When Nb on Mo's site in 2H-MoS2 (P63/mmc) (2H polytype, at the measured lattice, charge -1, atom: S with 2 Mo at 2.41 Å and 1 Nb at 2.44 Å, 2.4 Å from the defect) is calculated with PBEsol ΔSCF on r2SCAN geometries (remark: such values missed their lab check, which had only other elements), the S 2p core-level binding energy shift from the defect-free crystal is -0.64 eV.
We ran r2SCAN ΔSCF on substitutional P on the S site in zinc blende ZnS (charge -1, atom: S with 4 Zn at 2.31 to 2.38 Å, 3.8 Å from the defect) (remark: such values missed their lab check, which had only other elements) and found that its S 2p core-level binding energy shift from the defect-free crystal is -0.47 eV, its initial-state term of ΔEB(S 2p) (defective minus perfect crystal) is -0.45 eV and its final-state contribution to the S 2p core-level shift relative to the perfect crystal is -0.02 eV.
We ran r2SCAN ΔSCF on a defect pair of substitutional S on the O site and substitutional N on the O site in beta-gallium(III) oxide (C2/m, no. 12) (charge +3, on the O site with 3 Ga at 1.84 to 1.94 Å, atom: S with 1 N at 1.62 Å, 1 O at 1.66 Å and 2 Ga at 2.36 to 2.46 Å, part of the defect) (remark: such values missed their lab check, which had only other elements) and found that its S 2p core-level binding energy shift relative to substitutional S on the O site in charge state 0 is 4.92 eV, its initial-state contribution to the S 2p core-level shift relative to substitutional S on the O site in charge state 0 is 4.79 eV and its final-state component of the S 2p CLS (vs. S_O with q = 0) is 0.13 eV.